Computed values

compound; case; theory; Wiberg bond order from Ru to the ligand's carboxyl O; Wiberg bond order from Ru to the ligand's alcohol OH; Wiberg bond order from Ru to the ligand's amine N; lowest Wiberg bond order from Ru to water; highest Wiberg bond order from Ru to water
aqueous [Ru(C6H12NO4)(H2O)2]²⁺; "octahedral, doublet, ligand bound by 2 alcohol OH, 1 amine N and 1 carboxyl O, protonated at coordinated alcohol O ×2; ligand, in any protonation state: bicinate"; ωB97M-V/SMD//B3LYP-D4 with no outer waters; 0.55; 0.40; 0.49; 0.27; 0.30